DFT results

crystal; space group; case; method; remark; result
gas-phase dissociation Ga(tBu)⁺ → Ga⁺ + tBu; -; -; ωB97M-V//ωB97X-D3(BJ); not checked against measurements; dissociation energy at 0 K 1.25 eV
CH₃C-covered Pt(111); -; supercell area of 1.29 nm²; optB88-vdW//rev-vdW-DF2; -; "mean formation energy per adsorbate (0.8 per nm², against CH4(g) and H2(g)) 0.83 eV; mean formation energy per adsorbate (3.1 per nm², against CH4(g) and H2(g)) 0.96 eV; mean formation energy per adsorbate (4.7 per nm², against CH4(g) and H2(g)) 1.09 eV; mean formation energy per adsorbate (6.2 per nm², against CH4(g) and H2(g)) 1.29 eV; mean formation energy per adsorbate (7.8 per nm², against CH4(g) and H2(g)) 1.52 eV; mean formation energy per adsorbate (8.6 per nm², against CH4(g) and H2(g)) 1.65 eV"
Al₂SiO₅ (amorphous); -; one triplet O2 molecule, bottleneck of one simulation box, ring composition Al3Si4O7, nearest atom of the unperturbed glass 1.56 Å from the center, minimum guest–host separation r(O···O) = 2.28 Å; PBE0-D3(BJ) on r²SCAN+rVV10 geometries; "not checked against measurements; a learned potential made the glass; bonds of the glass change; the search can miss sites where the gas takes an electron or reacts"; barrier to permeation (highest point of the easiest path through the glass, relative to the free gas) 2.60 eV
Cl on S's site in free-standing monolayer GeS (puckered); -; -; HSE06; -; "highest stable charge 1 e; lowest stable charge -1 e"
the reaction CH3CHC(O)CHCCHCHCH* + O* → CH3CHC(O)CHCCHCHC* + OH* on Ru(0001); -; -; RPBE//rev-vdW-DF2; -; activation barrier from the separately adsorbed reactants 1.51 eV
iron–bismuth neutral-atom pair in isolation; -; lowest state found, impact parameter b = 0, vs. E_cm; scalar-relativistic Hartree-Fock; "not checked against measurements; lacks spin-orbit coupling, which matters here"; "distance of closest approach (at 1 eV) 2.356 Å; distance of closest approach (at 3 eV) 2.099 Å; distance of closest approach (at 10 eV) 1.777 Å; distance of closest approach (at 30 eV) 1.484 Å; distance of closest approach (at 100 eV) 1.178 Å; distance of closest approach (at 300 eV) 0.910 Å"
AlMe2Cl adsorbed on bare tetragonal SrTiO3(001), TiO2-ended; -; non-dissociative adsorption, θ = 0.83 nm⁻²; RPBE-D3//r²SCAN+rVV10; "not checked against measurements; partly dissociated, with a bond stretched by over 18%; the real surface's reconstruction is left out; counts from the monomer, though the vapour can be largely dimers; at best metastable, as a reacted form is lower in r2SCAN+rVV10"; adsorption energy (negative if bound) -2.31 eV
nickel monoaluminide (NiAl); Pm3̄m; (110)[001] shear with a fixed superimposed hydrostatic pressure of 8 GPa, other stresses relaxed to their hydrostatic values, stress and strain in excess of the hydrostatic preload; r2SCAN; -; "stiffness of the softest long-wavelength acoustic wave (at 14% shear strain) 21.4 GPa; stiffness of the softest long-wavelength acoustic wave (at 17.5% shear strain) 5.8 GPa"
gas-phase reaction CoO → Co + O; -; -; a collision-limit estimate on r²SCAN-D4//PBE0-D3(BJ) with Lindemann falloff; not checked against measurements; log10 of an upper bound on the rate constant in s⁻¹ (300 °C, in 100 Pa of N2) -32.5
TaNCl₄(a) → TaCl₄(a) + N(a) step on an ε-TaN(101̄1) slab terminated by N; -; -; rev-vdW-DF2; this method puts whole depositions too far uphill; reaction energy (each species adsorbed separately) -0.96 eV
monoclinic HfO2; P21/c; In on Hf's site next to a vacancy of O, on the O site with 3 Hf neighbours at a mean 2.08 Å, net spin 1 μB at charge 0 and 0 μB at charge -1; HSE06; "one charge is never the lowest (negative U); the host also self-traps holes; such energies were too low in their lab check"; "vertical emission energy if radiative (hole capture at charge -1) 1.81 eV; vertical photoionization energy (hole release from charge 0) 4.80 eV"
the reaction NH2* + O* → NH* + OH* on Al-terminated θ-CuAl2(001); -; -; RPBE//rev-vdW-DF2; the saddle has no imaginary mode on a rigid slab; activation barrier from the separately adsorbed reactants 1.25 eV
the gas-phase dissociative ionization e⁻ + BF2Cl → BFCl + F⁺ + 2 e⁻; -; -; r²SCAN-D4//ωB97X-D3(BJ); not checked against measurements; thermochemical threshold energy at 0 K 24.57 eV
an O vacancy in amorphous In-Ga-Zn oxide (In:Ga:Zn = 1:2:1); -; 171-atom sample no. 6; HSE06 (relaxed in HSE06) + transition-state theory with r²SCAN prefactors; "a learned potential made the glass; not checked against measurements"; "log10 of the defect's diffusivity in cm²/s (at 100 °C, Fermi level at the conduction band minimum, with trapping at charge 0) -21.7; log10 of the defect's diffusivity in cm²/s (at 200 °C, Fermi level at the conduction band minimum, with trapping at charge 0) -17.2; log10 of the defect's diffusivity in cm²/s (at 300 °C, Fermi level at the conduction band minimum, with trapping at charge 0) -14.3; log10 of the defect's diffusivity in cm²/s (at 400 °C, Fermi level at the conduction band minimum, with trapping at charge 0) -12.3"
acetylacetone (enol) adsorbed on bare Si0.5Ge0.5(100), with buckled dimers (p(2×2)); -; coverage 0.82 per nm², intact; r²SCAN+rVV10; one random arrangement of the alloy; "deformation energy of the surface 0.54 eV; deformation energy of the adsorbate 3.03 eV; interaction energy of the deformed adsorbate and surface -5.60 eV; nonlocal dispersion term of the adsorption energy -0.39 eV"
wurtzite-structure ZnO with 25% of its cation sites occupied by Sr; -; fully relaxed, single Zn₃₆Sr₁₂O₄₈ SQS, single domain; PBEsol; not checked against measurements; "piezoelectric constant e33 1.40 C/m²; piezoelectric constant e31 -0.70 C/m²; piezoelectric constant e15 -0.53 C/m²; piezoelectric constant e31,f of a clamped film -1.55 C/m²"
gaseous AlH(NCO); -; name: hydrido(isocyanato)aluminium; PBE0-D3(BJ)//ωB97X-D3(BJ); not checked against measurements; "vertical ionization energy 8.25 eV; adiabatic ionization energy 7.40 eV; vertical electron affinity 1.11 eV; adiabatic electron affinity 1.53 eV; anion vertical detachment energy 1.89 eV"
the sublimation Ta2Cl10(s) → Ta2Cl10(g); -; molecular crystal, space group C2/m, 3 formula units per primitive cell; r²SCAN-D4//rev-vdW-DF2; the same calculation in rev-vdW-DF2 missed its lab check on differences between like compounds; "static sublimation energy (no vibrations) 93.0 kJ/mol; sublimation enthalpy at 298 K 87.9 kJ/mol; D4 dispersion part of the static sublimation energy 61.5 kJ/mol"
the gas-phase dissociative electron attachment e⁻ + GeFBr → GeBr + F⁻; -; -; CCSD(T)//ωB97X-D3(BJ); not checked against measurements; thermochemical threshold energy at 0 K 2.03 eV
the (021) twin boundary in monoclinic ZrO2; -; -; PBEsol; "not checked against measurements; a lower structure may exist; may depend on the cell's size"; work of separation 2.10 J/m²
indium gallium zinc oxide (ZnInGaO₄); R3m; P on the O site, ordered structure, O site coordinated by 3 Ga and 1 Zn, +1 charge state, P relaxed off-center, electron-phonon scattering neglected, defect concentration 1×10²⁰ cm⁻³, directionally averaged; HSE06 (partly with r²SCAN force constants) + T-matrix and Boltzmann transport; "the same calculation in r2SCAN missed its lab check on dopants that give free carriers; the defect's scattering is probably a little low; the real, disordered material conducts heat much less well"; lattice thermal conductivity at 300 K (with only the defect's force-constant change) 18.7 W/(m K)
initially bare Ni(100), after adsorbing 12.5 H per nm²; -; reaction 1/2 H2(g) → H(surface), 0.96 nm² cell; r²SCAN+rVV10; this method missed its lab check; "mean reaction energy (from zero up to this coverage) -0.61 eV; mean reaction energy (from 8.3 per nm² up to this coverage) -0.61 eV"
the gas-phase ligand exchange B(CH3)3 + Si2H6 → BH(CH3)2 + CH3SiH2SiH3; -; -; transition-state theory with Eckart tunneling on ωB97M-V//ωB97X-D3(BJ); not checked against measurements; "log10 of the reaction probability per collision (100 °C, high-pressure limit) -21.7; log10 of the reaction probability per collision (200 °C, high-pressure limit) -18.3; log10 of the reaction probability per collision (300 °C, high-pressure limit) -16.1; log10 of the reaction probability per collision (400 °C, high-pressure limit) -14.5"
gas-phase dissociation CuCl(SMe2)⁺ → Cu(SMe2)⁺ + Cl; -; -; ωB97M-V//ωB97X-D3(BJ); "not checked against measurements; the double hybrid and the other functionals disagree"; dissociation energy at 0 K 1.72 eV
(0001) surface of β-Si₃N₄ covered by 6.0 NH₂ and 6.0 NH per nm²; -; reaction N-H* + GaMe3 → N-GaMe2* + CH4 (first ligand exchange), 1.50 nm² supercell; r²SCAN+rVV10; -; "H-C distance at the transition state (a bond that the reaction forms) 1.43 Å; Ga-N distance at the transition state (a bond that the reaction forms) 2.00 Å; N-H distance at the transition state (a bond that the reaction breaks) 1.34 Å; Ga-C distance at the transition state (a bond that the reaction breaks) 2.26 Å; lower bound on the transition state's imaginary frequency 1450 cm-1"
gas-phase formation of Br⁻ and CHFCl from the loosely held adduct CHFClBr⁻; -; -; ωB97M-V//ωB97X-D3(BJ); not checked against measurements; dissociation energy at 0 K 0.49 eV
Ir(111)-(2×2) with 0.25 ML of O in fcc sites; -; "I atom (in HISi; bonded to Si, and to Ir of the surface) of reacted SiH2I2 (split into HISi (on Ir and O), OH (with O from the slab, with no bond to the surface) and I (on Ir)), adsorbate coverage of 0.98 per nm²"; r²SCAN on r²SCAN+rVV10 geometries; other products may be lower; "Bader charge of I (ground state) -0.25 e; Bader charge of I (with the core hole, counting its charge) 0.09 e; adsorbate's gain of Bader electrons with the core hole (which overstates the charge transfer) 0.81"
pristine (111) face of Cu₂O; -; ordered monolayer of the carboxylic acid C3H6O2 (R-COOH → RCOO* + H*, R = ethyl, H* on a surface anion); optB88-vdW on rev-vdW-DF2 geometries; "not checked against measurements; a non-stoichiometric surface may be more stable; a small difference, which magnifies errors; at one density or more, not every molecule is bonded to the surface; at one density or more, protons moved, so the layer isn't quite the equation's product; at one density or more, includes a rearrangement of the surface"; reaction energy per added molecule (on going from 3.23 to 4.84 per nm², negative if favourable) -1.2 eV
missing oxygen atom in amorphous In-Ga oxide with an In-to-Ga atomic ratio of 1:1; -; N = 180 atoms, sample 4; HSE06; "a learned potential made the glass; not checked against measurements; corrected for the glass's own relaxation"; long-range migration barrier from the deepest site (charge +2) 1.68 eV
H-covered Si(100)-(2×1) at 1 ML (one H per dimer atom); -; reaction Si-H* + SiMe3(NMe2) → Si-NMe2* + SiHMe3 (ligand's swap with surface hydrogen), 1.18 nm² supercell; r²SCAN+rVV10; not checked against measurements; "activation barrier (from the adsorbed state) 1.57 eV; transition-state energy (relative to the separated reactants) 1.13 eV; reverse barrier (from the adsorbed products) 1.45 eV; overall barrier (largest rise from any state to a later one, desorption included) 1.57 eV"
polar orthorhombic (Pca21) Hf0.5Zr0.5O2 with Ca on 3.12% of the cation sites and compensating vacancies on 1.56% of the O sites; -; (111) film at -1% biaxial strain, one quasi-random Zr16Hf15CaO63 cell; r2SCAN; not checked against measurements; "lattice constant a 5.244 Å; lattice constant b 5.042 Å; lattice constant c 5.083 Å"
bare, unpassivated (110) RuAl; -; Cl atom (bonded to Sn) of intact adsorbed SnCl4, adsorbate coverage of 1.00 per nm²; r²SCAN on r²SCAN+rVV10 geometries; "partly dissociated, with a bond stretched by over 18%; at best metastable, as a reacted form is lower"; Bader charge of Cl (ground state) -0.52 e